Compound, Symmetry, Method, Remark, Highest phonon wavenumber at q = 0 (without LO–TO splitting) [cm⁻¹]
strontium gold tin sulfide SrAu2SnS4, "I222, No. 23", SevenNet-l3i5 (machine-learned potential), without LO-TO splitting, 319